Calculated properties

When PdRuLa2 [P4/mmm] is calculated with PBEsol, the bulk modulus is 89 GPa.
When In3Al9Ru4 [P2/m] is calculated with PET-OMAD-S (machine-learned potential), the bulk modulus is 109 GPa.
We ran PBEsol on TaLi3SSe3 [R3m] and found that its bulk modulus is 10 GPa.
When ScAl5N6 [P3m1] is calculated with PET-OMAD-S (machine-learned potential), the bulk modulus is 182 GPa.